Simulation summary

| formula | symmetry | functional | energy of mixing from Pb3SSeTe and Sn3SSeTe in the I4mm structure [meV/atom] |
|---|---|---|---|
| Sn2PbSSeTe | I4mm | MACE-MPA-0 (machine-learned potential) | -10.96 |